First-principles data

1. PrMn2SiGe in Cmcm, no. 63: PBEsol (remark: doubtful: the reference from which the result counts may be unsound) energy of mixing from PrMn2Si2 and PrMn2Ge2 in the I4/mmm structure -8.064 meV/atom